Al$_{2}$RuCo [#225]; linear response in PBEsol; electron-phonon coupling constant λ: 0.17